## TiCr2 (Fd-3m), Co substituting for Cr, 6.25% Co
PBEsol results
density of states within about 0.4 eV of the Fermi energy: 0.769 states/eV per atom

## NbRuN (P4/nmm)
AM05 results
density of states within about 0.4 eV of the Fermi energy: 0.715 states/eV per atom

## TaTi2C3 (P-3m1), carbon-site phosphorus (next to 3 Ta and 3 Ti), 1 in 12
PBEsol results
density of states within about 0.4 eV of the Fermi energy: 0.260 states/eV per atom

## Zr4MoW3Si4 (C2/m)
r2SCAN results
density of states within about 0.4 eV of the Fermi energy: 0.438 states/eV per atom

## MgYZn4 (P6/mmm)
SCAN results
density of states within about 0.4 eV of the Fermi energy: 0.444 states/eV per atom

## TiNiAl2 (P4/mmm), neutral titanium-on-nickel antisite, 32-atom cell
vdW-DF2 results
density of states within about 0.4 eV of the Fermi energy: 0.641 states/eV per atom

## HfTaS2Te2 (P3m1), sulfur-site antimony (next to 3 Ta), 1 in 8
r2SCAN+D3(BJ) results
density of states within about 0.4 eV of the Fermi energy: 0.398 states/eV per atom

## quadruple perovskite YFe4Cu3O12 (Im-3), iron-site iridium, 1 in 8
r2SCAN results
density of states within about 0.4 eV of the Fermi energy: 0.244 states/eV per atom
spin polarization P close to the Fermi level: -33.50 %
net μ_spin per cell: 25.04 μB
largest on-site spin moment: 3.765 μB

## ordered W0.75Mo0.25Si2 (Cmmm), silicon-site germanium (next to 1 Mo, 5 Si and 4 W), 6.25% Ge
PBEsol results
density of states within about 0.4 eV of the Fermi energy: 0.138 states/eV per atom

## ZrIrIn5 (P4/mmm), zirconium-site hafnium, 1 in 4
HSE12s results
density of states within about 0.4 eV of the Fermi energy: 0.353 states/eV per atom

## Ba2Al4Si3Ge (P-4m2), neutral aluminum vacancy (site 1 of 3), 30-atom cell
HSE06 results
density of states within about 0.4 eV of the Fermi energy: 0.237 states/eV per atom

## Ba6RhPd2Au (R3), rhodium-site zinc, 1 in 4
PBEsol results
density of states within about 0.4 eV of the Fermi energy: 0.644 states/eV per atom

## ScHf2Zn9 (C2/m)
LDA results
density of states within about 0.4 eV of the Fermi energy: 0.636 states/eV per atom

## Ca6Ta6W2N15Cl (R3m)
r2SCAN results
density of states within about 0.4 eV of the Fermi energy: 0.374 states/eV per atom

## TaWSe4 (P-6m2), tungsten-site molybdenum, 1 in 4
r2SCAN+rVV10 results
density of states within about 0.4 eV of the Fermi energy: 0.360 states/eV per atom

## Ta2MnFe (P4/mmm), Cu substituting for Mn, 1 in 8
r2SCAN results
density of states within about 0.4 eV of the Fermi energy: 0.566 states/eV per atom
spin polarization P close to the Fermi level: 45.01 %
net μ_spin per cell: 7.551 μB
largest on-site spin moment: 1.571 μB